Computed values

With DFT-LDA, we obtain for the (100) surface of V2RuCoGe2 (space group Pmn21) (7.6 Å film) a work function of 4.68 eV. Calculations on the (0001) surface plane of C40 chromium disilicide (space group #180) (4.2 Å film) with optB86b-vdW yield a work function of 4.72 eV. In experiments on CrSi2 (P6222), the work function is 3.7 eV. Calculations on the (11-20) surface of HfLiGa (space group P-6m2) (6.6 Å film) with DFT (PBEsol) yield a work function of 3.71 eV. Calculations on the (11-20) surface of hcp Cu (space group P63/mmc) (6.4 Å film) with DFT (PBEsol) yield a work function of 4.20 eV. Experiment gives Cu (Fm-3m) a work function of 4.7 eV (approximate value, photoelectric). Calculations on the (10-10) surface plane of molybdenum monophosphide (MoP) (space group #194) (11.1 Å film) with DFT (PBEsol) yield a work function of 4.83 eV. With DFT (PBEsol), we obtain for the (001) surface plane of intermetallic Hf2ZrMoPb2 (space group #71) (7.6 Å film) a work function of 4.14 eV. With r2SCAN meta-GGA, we obtain for a (010)-oriented slab of intermetallic TaMo (about 14 Å thick ({110} on the underlying cubic axes), with W for the outermost Ta) a work function of 4.65 eV. Calculations on the (001) surface of B20 CoSi (space group P213) (6.6 Å film) with WC yield a work function of 4.49 eV. When CoSi (P213) is measured, the work function is 4.87 eV (polycrystal).